DFT results

| Compound | Space group | Functional | Electronic density of states near the Fermi level (within about 0.4 eV) [states/eV per atom] |
|---|---|---|---|
| Co4MgGe6 | I-42m, #121 | HISS | 0.187 |